When Cu(Zn) in triclinic ZnIn3AsTe4 (P1, no. 1) (1 in every 4 substituted) is calculated with WC (remark: doubtful: it includes the strain energy of another functional's geometry), the energy of substitution is 1.10 eV.

When As(Ge) in cubic Fe12CoGe3 (Pm-3m, no. 221) (1 in every 6 substituted) is calculated with DFT-LDA, the density of states N(E) averaged over approximately EF ± 0.4 eV is 1.144 states/eV per atom, the degree of spin polarisation around EF is 0.97 %, the M_tot per cell is 44.05 Bohr magnetons and the largest local spin magnetic moment μ_spin is 2.407 Bohr magnetons.

When InAl3O6 (Cm) is calculated with mBJ, the electron effective mass is 0.41 m_e.

When neutral O(i) in trigonal Ta4V2C3 (P3m1, no. 156) (36-atom supercell, elemental reference states) is calculated with DFT (PBEsol), the ΔEf is -2.61 eV.

We ran PET-OMat-S+D3(BJ) (machine-learned potential) on trigonal Ca2PbBr6 (P-31m, no. 162) and found that its enthalpy of formation is -1.94 eV atom⁻¹.

We ran DFT-LDA on orthorhombic NiSi (Pmmn, no. 59) and found that its density of states N(E) averaged over approximately EF ± 0.4 eV is 0.282 states/eV per atom.

We ran DFT-LDA on Ta substituting for Bi (site 1 of 3) in nevskite (BiSe) (P-3m1) (1 in 18) (remark: doubtful: the moment doesn't fit the electron count, so bands are partly filled on this k-mesh) and found that its M_tot per cell is 1.636 Bohr magnetons and its largest local spin magnetic moment μ_spin is 0.857 Bohr magnetons.

When tetragonal Hf4CN3 (P4/mmm, no. 123) is calculated with DFT (PBEsol), the volume per atom is 11.6 Å3/atom.